Compound; Symmetry; Functional; Result; lab value
γ′-Fe4N; Pm-3m; r²SCAN; "highest magnetic moment on any atom 3.12 Bohr magnetons; net magnetization 2.33 T; absolute spin polarisation at the Fermi level 60 %; energy by which FM order is favored over the best competing order 105 meV per magnetic atom"; ordered moment 2.01 μB (γ', for Fe, Fe(II) face-centre site, neutron or hyperfine field), saturation magnetisation 1.7 T (fcc Fe4N)
La3Lu5O12; Pm; GGA-PBE; formation energy from the elements -3.4 eV atom⁻¹; -
lithium magnesium iridium arsenide LiMgIr2As; Cc; r²SCAN; "density 9.33 g/cm^3; energy above the convex hull of competing phases 151 meV atom⁻¹; cohesive energy (E_coh) 4.47 eV atom⁻¹; DOS(EF) 0.16 per eV per atom"; -
nickel uranium oxide NiUO4; Imma; HSE06; "decrease in HSE06 Eg on switching to the FM configuration 0.05 eV; HSE06 band gap Eg for ferromagnetic ordering 3.22 eV"; -
cesium lithium lutetium fluoride Cs2LiLuF6; Fm-3m; r²SCAN; formation energy from the elements -3.6 eV atom⁻¹; -
intermetallic CaCuAuGa2; P4/nmm; r²SCAN; magnetic moment per atom 0.0 μ_B/atom; -
Na2BeB2O5; C2/c; r²SCAN; magnetic moment per atom 0.0 μ_B/atom; -
AlPO4; P-3; r2SCAN+rVV10; magnetic moment per atom 0.0 μ_B/atom; -